{"formula": "non-crystalline In–Ga–Zn oxide with [In]:[Ga]:[Zn] = 2:3:1", "case": "O atom (bonded to 2 In and 2 Ga; to 1 In and 2 Ga without the defect; 3.68 Å from the defect) at an O vacancy (charge +2; the missing O was bonded to 2 Ga and 1 Zn; nearest metals Ga at 2.0 Å, Zn at 2.1 Å, Zn at 2.7 Å, Ga at 3.2 Å and Ga at 3.2 Å)", "xc": "HSE06 on r2SCAN geometries", "remark": "such values missed their lab check; a learned potential made the glass; includes a lasting rearrangement of the glass", "¹⁷O C_Q [MHz]": -3.17}
{"formula": "pre-reaction complex of the gas-phase ligand exchange Ga(C₂H₅)(CH₃)₂ + Zn(C₂H₅)₂ → Ga(C₂H₅)₂(CH₃) + Zn(C₂H₅)(CH₃)", "case": "singlet state", "xc": "ωB97M-V//ωB97X-D3(BJ)", "remark": "not checked against measurements", "H_rel (298 K, separated reactants as zero) [kJ mol⁻¹]": -29.9}
{"formula": "HfN", "sg": "Fm3̄m", "case": "vacancy-mediated Sc diffusion, Hf-site species + V_Hf pair, chemical-potential range cut off by elemental precipitation or spontaneous vacancies, stability against other compounds not imposed", "xc": "RPBE on r2SCAN geometries", "remark": "the same calculation in r2SCAN missed its lab check; diffusion in real samples may be far faster", "E_a for diffusion, equilibrium c_v, Hf-rich [eV]": 5.13, "E_a for diffusion, equilibrium c_v, N-rich [eV]": 4.36}
{"formula": "4L GaS (AbbA/BccB/CbbC/BaaB)", "case": "site order: bottom to top, uppercase = anion", "xc": "r2SCAN+rVV10", "van der Waals gap between the facing atomic planes of layers 1 and 2 from the bottom [angstrom]": 3.184, "van der Waals gap between the facing atomic planes of layers 2 and 3 from the bottom [angstrom]": 3.202, "van der Waals gap between the facing atomic planes of layers 3 and 4 from the bottom [angstrom]": 3.185}